First-principles data

Q: What does Boltzmann equation in the hybrid HSE06 give for β-TaON?
A: The κ<sub>C</sub>/(κ<sub>P</sub> + κ<sub>C</sub>) at 300 K (phonon BTE, HSE06) is 1.18 %, the lattice thermal conductivity anisotropy ratio κ<sub>max</sub>/κ<sub>min</sub> at 300 K (BTE, HSE06) is 1.10, the smallest principal value of the HSE06 BTE lattice thermal conductivity tensor at 300 K is 24.09 W/(m K), the mean ratio of phonon linewidth to phonon frequency at 300 K from the Boltzmann equation with HSE06 force constants is 0.84 %, the direction-averaged lattice thermal conductivity κ<sub>lat</sub> at 300 K from the HSE06 phonon BTE is 25.51 W/(m K) and the average lattice thermal conductivity at 300 K for a grain size of 20 nm (HSE06) is 7.88 W/(m K).